First-principles data

formula	symmetry	method	remark	theoretical energy band gap [eV]
Nb$_5$PdPt$_4$	P4/mmm, tetragonal	DFT-r2SCAN	-	0.00
Np2PH2Te	P-3m1	DFT-HSE06	-	0.54
Co2ErSi2	I4/mmm, tetragonal	DFT-r2SCAN	4f levels left out	0.00
Ba$_6$Pt$_2$AuBr$_3$	C2/m, monoclinic	DFT-HSE06	-	0.00
CsNa$_2$As	Pmmn, orthorhombic	DFT-HSE06	-	0.77
Rb$_7$EuFe$_6$O$_2$(PO$_4$)$_8$	P$\bar{1}$, triclinic	DFT-HSE06	-	2.81
Cs$_2$GaTiS$_4$	Fddd, orthorhombic	DFT-HSE06	-	2.18
Mg$_2$CoRhSb$_2$	Ibam, orthorhombic	DFT-HSE06	-	0.00
Ba3SrO4	Pm-3m	DFT-HSE06	-	3.46
Ag$_3$CuSe$_2$	I4$_1$32, cubic	DFT-HSE06	-	0.56
Li2TlF5	Cmcm	DFT-HSE06	-	4.84
CoPd$_2$S$_4$	Imma, orthorhombic	DFT-r2SCAN	-	0.00
K2Sn(SO4)2	R-3m	DFT-HSE06	-	5.23
SrZnCo$_2$F$_8$	P2/m, monoclinic	DFT-HSE06	-	5.01
Ca2LaMn2O7	Cmcm	DFT-HSE06	-	0.00
Fe$_2$InBr$_6$Cl$_2$	P1, triclinic	DFT-HSE06	-	1.41
(C$_6$H$_{18}$N$_2$)Cl$_2$	P$\bar{1}$, triclinic	r²SCAN+rVV10	-	5.97
Hg$_3$Te$_2$IBr	C2/m, monoclinic	DFT-HSE06	-	2.05
NaTl2PSe4	I-42m	DFT-HSE06	-	1.51
Mn3B7O13F	R3c	r²SCAN+U	-	4.15
Ca$_4$SbTe$_2$I	I4/mmm, tetragonal	DFT-HSE06	-	1.77
Ti$_2$Mn$_4$Al$_3$	P$\bar{3}$m1, trigonal	DFT-r2SCAN	-	0.00
CrMn$_2$GeN	I4/mcm, tetragonal	DFT-r2SCAN	-	0.00
Mg$_2$InUS$_6$	R3, rhombohedral	DFT-HSE06	-	2.22